According to DFT-PBE, YReB₄ [Cmmm, No. 65] has a modulus of rigidity of 193 GPa and a Young's modulus of 453 GPa.

According to a learned potential, ScB₂C [Cmmm, No. 65] has an energy of the lowest competing structure from a structure search relative to this crystal (both relaxed with an MLIP only) of -67 meV per atom.